Compound & Symmetry & Functional & DOS within ~0.4 eV of E$_F$ [states/eV per atom] & Voigt–Reuss–Hill shear modulus [GPa] & Young's modulus E in the Hill approximation [GPa] & Highest zone-center phonon frequency of the computed cell [1/cm] \\
\hline
ScCsBr$_2$Cl & P4/mmm & DFT (PBE) & 0.610 & 16.47 & 41.53 & 266.2 \\